Calculated properties

According to r²SCAN+D3(BJ), C26H34N4 (P-1) (pressurized to 1 GPa) (remark: doubtful: the cell isn't fully relaxed) has an electron effective mass of 1.89 m_e. At the r2SCAN level, HfAlGe (Cmcm) (-0.75% biaxial strain in the (001) plane) shows a longest distance from Hf to its first shell of neighbours of 3.282 Å and a strain normal to the (001) plane of 0.705 %. According to r2SCAN, W3Au (Pm-3n) has a calculated band gap of 0.00 eV. At the HSE06 level, MnRu2Ga (R-3m) ((10-10)-plane biaxial strain: +0.75%) shows a density of states within about 0.4 eV of the Fermi level of 0.508 states/eV per atom, a largest spin moment on one atom of 3.732 μB, an energy relative to the unstrained cell of 2.002 meV/atom and a mean in-plane stress, positive in tension of 3.110 GPa. According to HSE06, Ag4Au5Zn (P2/m) has a formation energy of -0.10 eV/atom. At the N12 level, Hf4TiV (Amm2) shows a volume of 19.4 Å³/atom. At the r²SCAN+rVV10 level, CdSn2S3 (Cmmm) shows a volume of 22.8 Å³/atom. At the r2SCAN level, Ta8Ru3Zn (P4/mmm) shows an elastic constant C33 of 312.7 GPa, an elastic constant C44 of 101.9 GPa and a Poisson's ratio (Hill average) of 0.397. At the LDA level, Ta2ReS2Se4 (P3m1) shows a reflectance at 589 nm of 29.71 %, a refractive index at 589 nm of 3.297, an extinction coefficient at 589 nm of 0.546, a refractive index at 193 nm of 2.108 and an extinction coefficient at 193 nm of 2.190. At the PBEsol level, LiLuS2 (R-3m) shows a lowest optical phonon at the zone centre (negative if imaginary) of 155.5 cm⁻¹, a mean electronic relative permittivity of 6.318, a long-wavelength refractive index (mean over directions) of 2.514 and a birefringence (extraordinary less ordinary index) of -0.270. At the r2SCAN level, Ag5Li3 (P4/mmm) shows a volume of 17.5 Å³/atom. At the GFN1-xTB (tight binding) level, InGa2AuP4 (P-42m) (remark: without LO-TO splitting) shows a highest zone-center phonon of 337 cm-1. At the PBEsol level, AgCu3Al6 (P3m1) shows a volume of 15.3 Å³/atom. At the HSE06 level, SrMg6Al2 (P4/mmm) ((001)-plane biaxial strain: +1.5%) (remark: doubtful) shows a density of states within about 0.2 eV of the Fermi level of 0.293 states/eV per atom. At the vdW-DF-cx level, MoRu5 (Cmmm) shows a density of states within about 0.2 eV of the Fermi level of 1.113 states/eV per atom. At the LDA level, LuAsO3 (R3m) shows a calculated smallest direct gap of 4.294 eV.